DFT results

When HfMo2CN2 (I4mm, no. 107) is calculated with HSE12s+SOC, the electronic DOS in a window of about ±0.2 eV centered on the Fermi energy is 0.264 states/eV per atom. When MnNiCu2 (I4/mmm, no. 139) is calculated with RPA@PBEsol (remark: doubtful: it includes the strain energy of another functional's geometry), the formation energy from the elements is -0.1 eV atom⁻¹. When MgAu2Al (Cm, no. 8) is calculated with r2SCAN, the cell volume per atom is 17 Å3/atom. When CaLaCoCu (Amm2, no. 38) is calculated with HSE06, the formation energy from the elements is 0.2 eV atom⁻¹. When Pb3GeSe4 (P4/mmm, no. 123) (using the Pb3SnSe4 cell parameters) is calculated with HSE06, the calculated band-gap energy is 0.7 eV. We ran HSE06 on MgSO4 (I41/amd) and found that its calculated minimum direct band gap is 7.953 eV. When La3Zn2Ga (P4/mmm, no. 123) is calculated with rMS-RPBEl, the electronic DOS in a window of about ±0.2 eV centered on the Fermi energy is 1.072 states/eV per atom. We ran SevenNet-0 (machine-learned potential) on Ca3BeN2O (P4/mmm, no. 123) and found that its elastic modulus C44 is 22.76 GPa, its polycrystalline Poisson's ratio ν (Hill average) is 0.308, its polycrystalline longitudinal sound velocity is 6.975 km s⁻¹, its transverse sound velocity v_t of the polycrystalline aggregate is 3.677 km s⁻¹ and its elastic-constant Debye temperature T_D is 500.7 K. When CaGe3S4 (Pm, no. 6) ((010) biaxial strain, ε_∥ = +2.4%, ε_⊥ = 0) is calculated with BEEF-vdW, the strain-induced change in total energy is 4.633 meV atom⁻¹ and the mean in-plane stress σ_∥ (positive = tensile) is 1.311 GPa. When RhPt5 (C2/m, no. 12) (uniaxial strain ε = +1.2% along [100]) is calculated with SevenNet-0 (machine-learned potential), the strain-induced change in total energy is 0.567 meV atom⁻¹ and the applied uniaxial stress (σ > 0 for tension) is 1.018 GPa. We ran LDA on Rb2CaCl2I2 (I4/mmm, no. 139) (pressurized to 6 GPa) and found that its calculated band-gap energy is 3.7 eV. When ordered In0.2Al0.8As0.6Sb0.4 (Imm2, no. 44) is calculated with PBEsol, the hole conductivity effective mass (directional harmonic mean) is 0.167 m_0, the Voigt–Reuss–Hill shear modulus is 31.59 GPa, the VRH Young's modulus is 80.75 GPa, the polycrystalline Poisson's ratio ν (Hill average) is 0.278 and the empirically estimated Vickers hardness is 4.771 GPa. We ran PBEsol on MgSnTe2 (R-3m, no. 166) (pressurized to 1.5 GPa) and found that its frequency of the lowest Γ-point optical mode (negative values denote imaginary frequencies) is 53.01 cm⁻¹. We ran r2SCAN on Ga3B2NSb4 (R3m, no. 160) and found that its formation energy from the elements is 0.3 eV atom⁻¹. We ran PBEsol on BaCuAgSnS3Se (P1, no. 1) (remark: doubtful: the cell and its end members may not have kept one structure) and found that its mixing enthalpy with respect to P1 BaAg2SnS3Se and P1 BaCu2SnS3Se is 4.863 meV atom⁻¹. We ran vdW-DF2 on ordered Mg0.25Zn0.75Se0.5Te0.5 (P3m1, no. 156) (-3.6% (0001) biaxial strain) and found that its frequency of the lowest Γ-point optical mode (negative values denote imaginary frequencies) is 28.37 cm⁻¹. When RbKLiBi (P2_1/m, no. 11) is calculated with MACE-MPA-0 (machine-learned potential), the cell volume per atom is 39 Å3/atom. We ran LDA on CaO3 (Aea2, no. 41) and found that its electron effective mass is 1.35 m_0. Measurements on unstrained Ag (Fm-3m) find a resistivity of 1.63 μΩ cm (293 K) and an electron–phonon coupling constant of 0.1 (empirical, from tunnelling, Tc and specific heat). Measurements on unstrained Ag (fcc, Fm-3m) find a resistivity of 1.6 μΩ cm (293 K). We ran r2SCAN on Ag (Fm-3m) (+1.6% uniaxial strain along [111]) and found that its phonon-induced electrical resistivity parallel to the basal plane at room temperature is 1.813 uOhm cm, its phonon resistivity ρ_ph parallel to c at room temperature is 1.900 uOhm cm, its EPC constant λ is 0.146 and its electronic mean free path ℓ at room temperature is 47.90 nm. When HgTe (F-43m) (+2% uniaxial strain along [111]) is calculated with Stillinger-Weber (force field), the strain-induced change in total energy is 1.941 meV atom⁻¹ and the applied uniaxial stress (σ > 0 for tension) is 0.933 GPa. We ran r2SCAN+D4 on In2Ga2SSe3 (Pm) (-1% biaxial strain in the (001) plane) and found that its calculated minimum direct band gap is 1.332 eV. When YGaCO (R-3m) (-3% uniaxial strain along [1-100]) is calculated with PBEsol, the static k value is 20. We ran PBEsol on HfSn2GeO8 (Cmm2, no. 35) and found that its frequency of the lowest Γ-point optical mode (negative values denote imaginary frequencies) is 90.99 cm⁻¹, its average electronic part of the relative permittivity is 4.672, its direction-averaged lattice contribution to the thermal conductivity at room temperature is 18.45 W m-1 K-1, its mean κ_lat of the monoisotopic crystal at room temperature is 18.82 W m-1 K-1 and its mean long-wavelength refractive index is 2.162. We ran LDA on BiSeO (I4/mmm, no. 139) and found that its formation energy from the elements is -1.0 eV atom⁻¹. When HfSi (Fm-3m) is calculated with r2SCAN+rVV10, the electronic DOS in a window of about ±0.2 eV centered on the Fermi energy is 0.242 states/eV per atom and the mean magnitude of the group velocity on the Fermi surface is 4.799 10⁵ m/s. When unstrained Mg2SiO4 (forsterite, Pnma) is measured, the band gap is 8.8 eV (298 K, approximate value). When magnesium orthosilicate (P-3m1, no. 164) (uniaxial strain ε = +1.2% along [1-100]) is calculated with PBEsol+D3(BJ), the calculated band-gap energy is 4.8 eV. We ran PET-OMat-S (machine-learned potential) on ZrRh2Ga (I4/mmm, no. 139) and found that its cell volume per atom is 16 Å3/atom. We ran PBEsol on MgSc2GeO6 (R3, no. 146) (remark: without LO-TO splitting) and found that its maximum zone-center phonon frequency (no LO-TO splitting) is 649 cm⁻¹. When ZrMo2Si6 (C222, no. 21) is calculated with PBEsol, the incompressibility is 187 GPa. We ran HSE06 on CsMgAgS2 (Cmme) and found that its calculated minimum direct band gap is 3.376 eV. We ran PET-OMAD-S (machine-learned potential) on Al3PSb2 (P3m1, no. 156) (uniaxial strain ε = +0.8% along [0001]) and found that its strain-induced change in total energy is 0.504 meV atom⁻¹ and its applied uniaxial stress (σ > 0 for tension) is 0.786 GPa. We ran r2SCAN on CaAl (P63/mmc) and found that its density ρ is 1.751 g cm⁻³, its mean nearest-neighbour (NN) spacing is 2.918 angstrom, its unit-cell edge length a is 4.409 angstrom, its lattice constant c is 15.11 angstrom and its average of the 6 shortest interatomic distances from the Ca site is 3.291 angstrom.